Computed values

## amorphous In-Ga-Zn oxide (In:Ga:Zn = 1:1:2), O atom (bonded to 2 In and 2 Ga; to 1 In and 2 Ga without the defect; 2.98 Å from the defect) at an O vacancy holding one H (charge +1; as H on metal; the missing O was bonded to 1 In and 2 Zn; nearest metals Zn at 1.9 Å, Zn at 1.9 Å, In at 2.8 Å, Ga at 3.2 Å and Ga at 3.4 Å)
r2SCAN results
remark: such values missed their lab check; a learned potential made the glass
¹⁷O quadrupole coupling constant (C_Q): -3.30 MHz
quadrupolar asymmetry parameter η_Q: 0.46

## a shorted capacitor of wurtzite ZnO (0001) between Cu(111) electrodes, 8 cation planes thick, fcc Cu strained to fit the film, abrupt single-domain model
RPBE on r2SCAN+rVV10 geometries results
remark: the same calculation in r2SCAN+rVV10 missed its lab check; sensitive to the k-mesh; a band edge is near the Fermi level in r2SCAN+rVV10, so carriers may spill into the film; includes any change in the interface's bonding
electron barrier with polarization pointing away from the electrode minus that with it pointing toward the electrode: -0.47 eV